r²SCAN run on Y3Ni3Al (Cmcm) finished: resistivity–mean free path product along the worst axis = 23.5 ×10⁻¹⁶ Ω m²
r²SCAN run on PdAu4Sn (C2/m) finished: resistivity–mean free path product along the worst axis = 15.6 ×10⁻¹⁶ Ω m²
r²SCAN run on monoclinic Ta2Nb4C3As3 (#15) finished: resistivity–mean free path product along the worst axis = 15.5 ×10⁻¹⁶ Ω m²
r²SCAN run on Pd2GeSi (Pmc21) finished: resistivity–mean free path product along the worst axis = 18.9 ×10⁻¹⁶ Ω m²
r²SCAN run on orthorhombic ordered Sr0.5Ca1.5Pt (#26) finished: resistivity–mean free path product along the worst axis = 38.7 ×10⁻¹⁶ Ω m²
r2SCAN+rVV10 run on monoclinic Ba2ZnGaN (#11) finished: resistivity–mean free path product along the worst axis = 350 ×10⁻¹⁶ Ω m²
r²SCAN run on tetragonal NpMn2Ge2 (#139) finished: resistivity–mean free path product along the worst axis = 58.9 ×10⁻¹⁶ Ω m²
r2SCAN+rVV10 run on monoclinic EuBrCl2 (#6) finished: resistivity–mean free path product along the worst axis = 799 ×10⁻¹⁶ Ω m², spin polarisation of the current = 99 %
r²SCAN run on hexagonal La3CoAl3Ge2 (#189) finished: resistivity–mean free path product along the worst axis = 49.9 ×10⁻¹⁶ Ω m²
r²SCAN run on tetragonal Rh8Pt (#139) finished: resistivity–mean free path product along the worst axis = 4.05 ×10⁻¹⁶ Ω m²
r²SCAN run on tetragonal La2AgAu3Ge4 (#115) finished: resistivity–mean free path product along the worst axis = 35.9 ×10⁻¹⁶ Ω m²
r²SCAN run on tetragonal Ca2NiAl4Ge2 (#139) finished: resistivity–mean free path product along the worst axis = 60.6 ×10⁻¹⁶ Ω m²
r²SCAN run on orthorhombic Ni2In2Ga (#71) finished: resistivity–mean free path product along the worst axis = 13.7 ×10⁻¹⁶ Ω m²
r²SCAN run on tetragonal Ti2Fe2CoRhGa2 (#115) finished: resistivity–mean free path product along the worst axis = 347 ×10⁻¹⁶ Ω m²
r²SCAN run on orthorhombic Cu7Zn2Al2 (#44) finished: resistivity–mean free path product along the worst axis = 15.4 ×10⁻¹⁶ Ω m²
r²SCAN run on LuNiB4 (Pbam) finished: resistivity–mean free path product along the worst axis = 35.4 ×10⁻¹⁶ Ω m²
r²SCAN run on trigonal Ba2Au12Ga7 (#147) finished: resistivity–mean free path product along the worst axis = 24.0 ×10⁻¹⁶ Ω m²
r²SCAN run on monoclinic La3Zn3Al (#12) finished: resistivity–mean free path product along the worst axis = 37.6 ×10⁻¹⁶ Ω m²
r²SCAN run on AgAu2 (P-3m1) finished: resistivity–mean free path product along the worst axis = 9.72 ×10⁻¹⁶ Ω m²
r²SCAN run on monoclinic CaIr3P2 (#12) finished: resistivity–mean free path product along the worst axis = 73.8 ×10⁻¹⁶ Ω m²
r²SCAN run on hexagonal Ti3FeRh2Al3 (#189) finished: resistivity–mean free path product along the worst axis = 39.7 ×10⁻¹⁶ Ω m²
r²SCAN run on orthorhombic Tm5Pd2In4 (#55) finished: resistivity–mean free path product along the worst axis = 46.4 ×10⁻¹⁶ Ω m²
r²SCAN run on Ca2RuN2 (C2/m) finished: resistivity–mean free path product along the worst axis = 79.6 ×10⁻¹⁶ Ω m²
r2SCAN+rVV10 run on LaHf4Se8 (R-3m) finished: resistivity–mean free path product along the worst axis = 155 ×10⁻¹⁶ Ω m²